{"formula": "Al3Ni gate on a-Al2O3", "xc": "DFT-r2SCAN", "remark": "a learned potential made the glass", "work function of the separated electrode [eV]": 4.16, "unrelaxed work of adhesion [J m-2]": 1.52}